DFT results

With rev-vdW-DF2, we obtain for the band of the antisymmetric N-H stretch of weakly hydrogen-bonded NH2 bonded to Hf and Si (the lower in wavenumber of 2 such; one mode per cell) at the reacting site after the step N-H* + N-HfCl3* → (N)2HfCl2* + HCl (earlier: HfCl4 binds at N-H and loses Cl as HCl) on (0001) face of beta-Si3N4 carrying 6.0 NH2 sites and 6.0 NH sites per nm² (A_cell = 1.5 nm²) (remark: not checked against measurements; the product may have lower forms) an infrared intensity (per cell, field normal to the surface) of 6.3 km/mol. With PBE0-D3(BJ)/SMD//B3LYP-D4 with no outer waters, we obtain for the aqueous complexation reaction [Ce(H2O)8]³⁺ + C2H3O3⁻ = [Ce(C2H3O3)(H2O)7]²⁺ + H2O (ligand, in any protonation state: glycolate) (remark: the same calculation in ωB97M-V/SMD missed its lab check; the method's mean absolute error on like measurements is 10.0 log units) a log10 of the binding constant at 25 °C of 5.3. Calculations on MoF6 on CO-precovered Mo(110) (10.7 CO/nm²) (lateral cell area: 1.12 nm²) with r²SCAN+rVV10//rev-vdW-DF2 (remark: the same calculation in rev-vdW-DF2 missed its lab check on clean surfaces) yield an adsorption energy (negative if bound) of -1.03 eV and a change in adsorption energy from the clean surface (positive if weaker) of 2.34 eV. With r2SCAN, we obtain for an O atom (bonded to 3 In and 1 Ga; 2.99 Å from the defect) at interstitial H (charge -1; as a hydroxyl; nearest metals Zn at 2.6 Å, In at 2.7 Å, Ga at 2.8 Å, In at 2.9 Å and In at 2.9 Å) in a-InGaZnO (In:Ga:Zn = 5:1:6) (remark: such values missed their lab check; a learned potential made the glass; it may ionize in a larger cell; metals trap two of the electrons, and in HSE06 such forms are almost never as stable as charge +1) a quadrupole coupling C_Q of ¹⁷O of -1.77 MHz and a field-gradient asymmetry η of 0.82. With optB86b-vdW on r²SCAN geometries, we obtain for silicon diffusing by the vacancy mechanism in HfC (hafnium(IV) carbide) (space group Fm-3m) (substitutional on the Hf site, paired with a Hf vacancy, chemical potentials limited by the elemental phases or spontaneous vacancy formation, competing compounds neglected) (remark: the same calculation in r2SCAN missed its lab check; a lower path may be missing; diffusion in real samples may be far faster) an activation energy of diffusion with equilibrium vacancies (Hf-rich) of 10.55 eV and an activation energy of diffusion with equilibrium vacancies (C-rich) of 9.13 eV. Calculations on antipolar o-Hf0.5Zr0.5O2 (Pbca) with 12.5% Ga cation substitution compensated by 3.12% vacancies on the O sublattice (in-plane lattice fixed to the polar phase's (111) plane at +2% biaxial strain, most stable orientation of this phase, one Hf14Zr14Ga4O62 special quasirandom structure) with r²SCAN+rVV10 (remark: not checked against measurements; the polar phase is strongly distorted) yield an energy relative to the polar Pca21 film of 40.0 meV per formula unit. Calculations on an O atom (bonded to H and O, and to In of the surface) of intact adsorbed H2O2 on clean (110) surface of InP (adsorption density 0.68 nm⁻²) with r²SCAN ΔSCF on r²SCAN+rVV10 geometries (remark: not checked against measurements; at best metastable, as a reacted form is lower; less sure, as electrons probably drifted into a level that the hole pulls down) yield a core-level O 1s binding-energy shift (relative to O bonded to H and O in gaseous H2O2) of -2.21 eV and a final-state (screening) part of the O 1s shift (relative to O bonded to H and O in gaseous H2O2) of -3.36 eV. With r²SCAN molecular dynamics, we obtain for the recoil ejection of OH from the surface of Si0.5Ge0.5(100)-(2×1) with one H on each dimer atom, then O added at 13.1 per nm² (OH launched as a whole with 7.268 eV along the outward normal, its O having 1 bond to surface Si and lying 0.26 Å below the outermost atom, 1.22 nm² surface cell, T = 0 K, single trajectory) a greatest force pulling the OH back of 4.79 eV/Å, a rise of the OH at the greatest force of 0.45 Å, an angle of its flight from the normal (as the OH comes clear) of 19 degrees, a kinetic energy of its lateral motion (as the OH comes clear) of 0.09 eV, a kinetic energy of its rotation and vibration (as the OH comes clear) of 0.01 eV and a kinetic energy of the slab (as the OH comes clear) of 0.31 eV. Calculations on a Zn atom (with a share of the trapped electrons; neighbours O at 2.03, 2.14, 2.21 and 2.49 Å; nearest metal Zn at 2.58 Å; 1.62 Å from the defect) at an O vacancy (charge 0; the missing O was bonded to 3 Zn; nearest metals Zn at 1.6 Å, Zn at 1.7 Å, Zn at 2.1 Å, Zn at 3.0 Å and Zn at 3.0 Å) in a-InGaZnO (In:Ga:Zn = 1:1:4) with r2SCAN (remark: a learned potential made the glass) yield a gain of s electrons in the atom's sphere (relative to the same atom without the defect) of 0.05. With r²SCAN+rVV10, we obtain for the ligand transfer F* + SiHCl(CH3)2 → Cl* + SiHF(CH3)2, which hands Cl to the added Zn atom (originally bonded to 5 F) on ZnF2(110) with a single extra ZnF2 formula unit (A = 1.65 nm² per surface cell) a zero-point correction to the activation barrier (from the adsorbed state) of -0.01 eV, a zero-point correction to the transition-state energy (relative to the separated reactants) of -0.01 eV and a zero-point correction to the adsorption energy before reaction of 0 eV. With collision-limit rate theory on ωB97M-V//ωB97X-D3(BJ), we obtain for the gas-phase ligand-exchange reaction Ti(CH3)F3 + Al(CH3)3 → Ti(CH3)2F2 + Al(CH3)2F (remark: not checked against measurements; no saddle was found, and the real rate may be far lower) a log10 of an upper bound on the reaction probability per collision (100 °C, high-pressure limit) of -0.2, a log10 of an upper bound on the reaction probability per collision (200 °C, high-pressure limit) of -0.2, a log10 of an upper bound on the reaction probability per collision (300 °C, high-pressure limit) of -0.1 and a log10 of an upper bound on the reaction probability per collision (400 °C, high-pressure limit) of -0.1. With PBEsol on r²SCAN geometries, we obtain for Pt_Ta in a-Ru50Ta50 (unweighted average over sites) (remark: not checked against measurements; a learned potential made the glass; only 2 sites gave a value; sites were chosen for an easy hop of the host's atom) a binding energy to a neighbouring Ta vacancy (positive if they attract) of 0.01 eV and a barrier to hop into a neighbouring Ta vacancy of 1.17 eV. With ωB97X-D3(BJ), we obtain for the reactant complex of the gas-phase ligand exchange Ni(CH3)Cl + Al(CH3)3 → Ni(CH3)2 + Al(CH3)2Cl (triplet) a Al-Cl distance (bond that the reaction forms) of 4.38 Å and a Al-Cl Mayer bond order (bond that the reaction forms) of 0.00. Calculations on the recoil ejection of In from the surface of bare bixbyite In2O3(111) (θ = 25° from the outward normal, φ random over open azimuths, In with 5 In-O surface bonds sitting 0.87 Å beneath the highest atom, 1.78 nm² cell, T = 0 K) with r²SCAN molecular dynamics (remark: not checked against measurements; it probably comes clear as an ion, and the cost of making it neutral is counted) yield an outward kinetic energy left to the In once it has escaped (estimated after a recoil of 17.47 eV) of 0.57 eV. Calculations on an additional germanium atom in the amorphous ZrO2 matrix (+1 charge state, Fermi level at the middle of the gap, averaged over supercells using the most stable site in each) with DD-PBE0 on r²SCAN geometries (remark: not checked against measurements; a learned potential made the glass; charge or spin leaves the guest in some cells) yield a solution energy (against a free Ge atom) of -2.38 eV. With collision-limit rate theory on ωB97M-V//ωB97X-D3(BJ), we obtain for the gas-phase ligand-exchange reaction WOF4 + AlI3 → WOF3I + AlFI2 (remark: not checked against measurements; no saddle was found, and the real rate may be far lower) a log10 of an upper bound on the reaction probability per collision (100 °C, high-pressure limit) of -0.2, a log10 of an upper bound on the reaction probability per collision (200 °C, high-pressure limit) of -0.1, a log10 of an upper bound on the reaction probability per collision (300 °C, high-pressure limit) of -0.1 and a log10 of an upper bound on the reaction probability per collision (400 °C, high-pressure limit) of -0.1.